First-principles data

formula; space group; system; functional; remark; substitution energy E_sub [eV]
Mn2Fe4PdNi5 intermetallic; #10; Re_Mn, 1 in 4; r²SCAN; doubtful; 1.33